Simulation summary

| crystal | space group | case | theory | maximum first-shell Ti–neighbour separation r_max [Å] | lattice strain perpendicular to the (010) planes [%] |
|---|---|---|---|---|---|
| TiCl2 | Fmm2 | ε_biax = +0.5% in the (010) plane | HSE06+D3 | 2.439 | -0.264 |